[PBE] defect chalcopyrite zinc aluminum selenide: static dielectric constant ε_0 = 9
[PBEsol] AsI2NaSr2 [P-6m2] (remark: doubtful): static dielectric constant ε_0 = 12